DFT results

GaEt3 adsorbed on amorphous InGaZnO4 with 6.9 OH per nm², undissociated, 0.86 molecules/nm²; r2SCAN+rVV10 (remark: one small patch, and a learned potential made the glass; the surface is metastable, as it has a lower form); d_min(Ga_ads-O_surf) 2.07 Å; maximum adsorption-induced Ga–C bond length change 0.034 Å
gaseous MoO(NMe2), name: (dimethylamido)oxomolybdenum; B2GP-PLYP-D3(BJ)//ωB97X-D3(BJ) (remark: the doublet is spin-contaminated, so the true gap may differ much); relative electronic energy of the doublet state (quartet = 0) 0.54 eV